DFT results

Calculations on gaseous SiMe3(NHMe) (name: trimethyl(methylamino)silane) with CCSD(T)//ωB97X-D3(BJ) (remark: not checked against measurements) yield a vertical ionization energy of 8.66 eV and an adiabatic ionization energy of 8.13 eV.
Calculations on gaseous TaI (name: tantalum monoiodide) with PBE0-D3(BJ)//ωB97X-D3(BJ) (remark: not checked against measurements; a ground state's spin is unsure) yield a vertical ionization energy of 7.04 eV and an adiabatic ionization energy of 6.97 eV.
With PBE0-D3(BJ)//ωB97X-D3(BJ), we obtain for gaseous SiMe2(NHSiMe3) (name: dimethyl(trimethylsilylamido)silicon) (remark: not checked against measurements) a vertical ionization energy of 6.61 eV, an adiabatic ionization energy of 5.46 eV, a vertical electron affinity of 0.11 eV, an adiabatic electron affinity of 0.87 eV and an anion vertical detachment energy of 1.63 eV.
With B2GP-PLYP-D3(BJ)//ωB97X-D3(BJ), we obtain for gaseous PH2Me (name: methylphosphine) a vertical ionization energy of 9.57 eV.